DFT (PBEsol) gives CsK3Au2P2 (space group Pm) (remark: doubtful) a static dielectric constant of 14.3.
r2SCAN meta-GGA gives In₄AlNSb₄ (space group R3m, No. 160) a lowest optical phonon at the zone centre (negative if imaginary) of 21.61 cm⁻¹.
DFT (PBEsol) gives HfSn₂GeO₈ (space group Cmmm, No. 65) a long-wavelength refractive index (mean over directions) of 2.145.
HSE06 hybrid DFT predicts that Ga2InAs3 (space group P3m1) has a theoretical smallest direct gap of 0.689 eV.